Crystal; Symmetry; Method; Remark; Result; measured
KH; P63/mmc; PBEsol; -; "lowest q = 0 optical phonon frequency ν_opt (minus sign if imaginary) 84.83 cm-1; mean electronic dielectric constant ε∞ 2.868; directionally averaged long-wavelength refractive index 1.694; linear birefringence (e-ray index minus o-ray index) 0.007"; KH (Fm-3m): refractive index = 1.453 (at 589 nm, 298 K)
As1 H1 K1 Na1; No. 156; LDA; doubtful: it includes the strain energy of another functional's geometry; ΔHf -0.37 eV per atom; -
Cu6Ag2Ge; Imm2; r2SCAN; -; cell volume per atom 13.3 A^3/atom; -
Ba2 N1 Ru1 Zn1; No. 123; HISS+SOC; without LO-TO splitting; maximum zone-center phonon frequency (no LO-TO splitting) 636 cm-1; -